Simulation summary

α-cristobalite SiO₂(101) with 4.9 Q³ silanols/nm², N atom (in a molecule with no bond to the surface; bonded to 2 C and Si; accepting an H bond from O) of intact adsorbed SiMe3(NEt2), coverage 0.61 per nm² by r2SCAN+rVV10 => bond length N-C 1.48 Å, bond length N-Si 1.78 Å, hydrogen-bond length from H to its acceptor (accepted from O) 1.61 Å, height above the adsorbate-free surface's top heavy atom 2.0 Å
zinc-blende SiC, N interstitial, 3C polytype, charge +2, C2v symmetry by HSE06 at r2SCAN's lattice => bond length N-C (at the defect) 1.260 Å